DFT results

DFT-r2SCAN predicts that cubic V2MnO4 (remark: not the ground state) has a total magnetic moment per atom of 1.3 μ_B/atom. As measured, it has a saturation moment per atom of 0.293 μB (spinel, 4 K).
HSE12s gives ZrHfSi2As2 (P4mm, tetragonal) a calculated VBM–CBM gap of 0.0 eV.